Computed values

amorphous InGaZnO4, O atom (bonded to 1 Ga and 2 Zn; 3.14 Å from the defect) at interstitial H (charge +1; as a hydroxyl; nearest metals Zn at 2.5 Å, Zn at 2.5 Å, In at 2.6 Å, Zn at 2.7 Å and Ga at 3.1 Å) / r2SCAN (remark: such values missed their lab check; a learned potential made the glass; includes a lasting rearrangement of the glass) / ¹⁷O QCC (C_Q) 5.02 MHz / EFG asymmetry parameter η 0.63